Computed values

[r2SCAN+rVV10] AcTh₂PS₄ (I4/mcm, #140): ρ_calc = 7.32 g cm⁻³, E_hull (compound itself excluded from the hull) = 117 meV/atom, atomization energy per atom = 6.22 eV per atom
[r2SCAN meta-GGA] Mg2Ru4SnSb (P4/mmm): ρ_calc = 9.34 g cm⁻³, E_hull (compound itself excluded from the hull) = 39 meV/atom, atomization energy per atom = 4.48 eV per atom, Fermi-level density of states = 0.85 per eV per atom
[r2SCAN meta-GGA] Ca6MgHg2 (P-62m): atomic volume = 33.3 Å3/atom
[PBE0] Li2Mg(CO3)2 (P-1): calculated smallest direct gap = 8.45 eV, ρ_calc = 2.53 g cm⁻³, E_hull (compound itself excluded from the hull) = 15 meV/atom